In5MgCa2 (space group I4/mmm) | DFT (r2SCAN) | states at the Fermi level 0.40 per eV per atom
Ti8GeBi2 (space group C2/m) | DFT (r2SCAN) | states at the Fermi level 0.65 per eV per atom
BiNi2Te (space group P-6m2) | DFT (r2SCAN) | states at the Fermi level 0.63 per eV per atom
Sn2Cu2Sr (space group I4/mmm) | DFT (r2SCAN) | states at the Fermi level 0.31 per eV per atom